Computed values

With TM, we obtain for a neutral Ge-on-Br antisite (5-fold site) in Ba4GeBr4 [C2/m] (27-atom supercell) (remark: doubtful) a net spin moment of the cell of 0.000 μB and a largest spin moment on one atom of 0.082 μB.

With r²SCAN+SOC, we obtain for a substitutional Te impurity at the Se site (next to 3 Ba and 3 La) in BaLa2Se3 [P-3m1] (1 in every 12 substituted) (remark: doubtful: it includes the strain energy of another functional's geometry) a substitution energy of 0.9 eV.

Calculations on the (11-20) surface of In2AlN3 [P-3m1] (9.4 Å film) with OFR2 yield a computed band gap of 0.0 eV.

With HSE, we obtain for NiCu2(0001) surface [P-3m1] (film thickness 12.2 Å) (remark: doubtful) a work function of 4.7 eV.

Calculations on Pt4Ni3Ga [I4/mmm] with HSE yield a density of states within about 0.2 eV of the Fermi level of 0.290 states/eV per atom, a spin polarisation near the Fermi level of -30.56 % and a largest spin moment on one atom of 1.286 μB.

Calculations on Nb substituting for Si in tetragonal SiS2 [I-42d] (1 in 8) with r²SCAN (remark: doubtful) yield a computed widest gap near the Fermi level of 1.331 eV.

With MEAM (force field), we obtain for the (001) surface of Fe2Pt [I41/amd] (16.9 Å film) a surface energy of 2.8 J/m2.

With HSE, we obtain for the (101) surface of Zn2SiO4 [I-42m] (4.0 Å film) a mean distance to the nearest neighbour of 1.695 Å, a distance between the film's outermost nuclei of 2.595 Å and a shortest distance between two atoms of 1.619 Å.

Calculations on a substitutional Ga impurity at the Ge site (site 2 of 2) in Sr2AuGe3 [Fmmm] (1 in every 12 substituted) with r²SCAN+SOC yield a density of states within about 0.4 eV of the Fermi level of 0.258 states/eV per atom.

Calculations on Al3In3PAs5 [P1] with GGA-PBEsol yield a volume of 25 Å³/atom.

Calculations on FeCo2Al3(110) surface [P4/mmm] (film thickness 4.0 Å) with PBEsol+DMFT yield a largest lasting moment of a d shell in the paramagnet of 1.714 μB and a largest instantaneous moment of a d shell of 2.237 μB.

With HSE, we obtain for a substitutional vanadium impurity at the Nb site in Nb3Te4 [P6_3/m] (1 in every 12 substituted) a substitution energy of 0.5 eV.

With WC, we obtain for a neutral Se-on-Br antisite (site 1 of 2) in Tl2SeBr6 [I4/m] (36-atom cell, from the pure elements) (remark: doubtful: it includes the strain energy of another functional's geometry) a formation energy of 2.2 eV.

Calculations on In substituting for Al (site 1 of 3) in TiRu6Al5 [C2/m] (1 in 15) with vdW-DF2 yield a density of states within about 0.4 eV of the Fermi level of 0.761 states/eV per atom.

With r²SCAN, we obtain for V3Si2(100) surface [P4/mbm] (film thickness 6.3 Å) a work function of 4.5 eV.

Calculations on Bi2OS2 [Cmc2_1] with GGA-PBEsol yield an onset of strong absorption (10 per μm) of 1.991 eV, a reflectance at 589 nm of 46.30 %, a refractive index at 589 nm of 5.085, a refractive index at 193 nm of 1.126 and an extinction coefficient at 193 nm of 1.994.